Simulation summary

| crystal | space group | theory | result |
|---|---|---|---|
| tetragonal GeLa5Se4 | I4/m, tetragonal | r2SCAN+rVV10 | formation energy per atom -2.08 eV per atom |
| cubic Co4HfRu | F-43m, cubic | r²SCAN | ε′(633 nm) -5.2; imaginary dielectric function ε_2(633 nm) 24 |
| β-Al2Te3 | P21/c | r2SCAN+rVV10 | volume per atom 33.2 Å3/atom |
| trigonal Br6KTlZr | P-31c, trigonal | r2SCAN+rVV10 | Br 4p electron count per atom (filled states) 5.4; VBM-referenced center of mass of the occupied Br 4p partial DOS -1.52 eV |
| orthorhombic ClCrS | Pmmn, orthorhombic | r2SCAN+rVV10 | energy above the convex hull 0.0 meV/atom; energy of cohesion 4.01 eV per atom; calculated density 3.32 g/cm³ |
| La6Ag2In | Immm | r²SCAN | La 5d electron count per atom (filled states) 2.2; occupied La 5d band center relative to the Fermi level -1.16 eV; La 4f electron count per atom (filled states) 0.1; occupied La 4f band center relative to the Fermi level -0.93 eV; Ag 4d electron count per atom (filled states) 9.7; occupied Ag 4d band center relative to the Fermi level -5.26 eV |
| triclinic CrMgO8P2Sr | P-1, triclinic | r2SCAN+U | hole eff. mass (a direction) 3.7 m0 |
| rhombohedral CFe3Zn | R-3m, rhombohedral | r²SCAN | D(E_F) 0.34 per eV per atom |
| orthorhombic As3Ni5Sr | Cmcm, orthorhombic | r²SCAN | ε_2 at 0.5 eV excluding the intraband (Drude) term 65; ε_2 at 0.75 eV excluding the intraband (Drude) term 38; ε_2 at 1 eV excluding the intraband (Drude) term 35; ε_2 at 1.25 eV excluding the intraband (Drude) term 29; ε_2 at 1.5 eV excluding the intraband (Drude) term 22; ε_2 at 2 eV excluding the intraband (Drude) term 17 |
| monoclinic Ba2Br6Pd | P21/c, monoclinic | r2SCAN+rVV10 shifted to the HSE06 gap | refractive index n_b at 589 nm 2.03; index of refraction at 589 nm along a principal axis tilted 14° from a 2.12; RI at 589 nm (48° from the c axis) 2.32 |
| rhombohedral Ag2Br8Mn3 | R-3m, rhombohedral | r2SCAN+U+rVV10 | ab-plane effective electron mass 0.31 m0; electron effective mass along the c axis 0.30 m0 |
| AuNpN | P4/nmm | r²SCAN | Au 5d electron count per atom (filled states) 9.7; occupied Au 5d band center relative to the Fermi level -4.02 eV; Np 6d electron count per atom (filled states) 1.9; occupied Np 6d band center relative to the Fermi level -3.79 eV; Np 5f electron count per atom (filled states) 3.9; occupied Np 5f band center relative to the Fermi level -1.18 eV |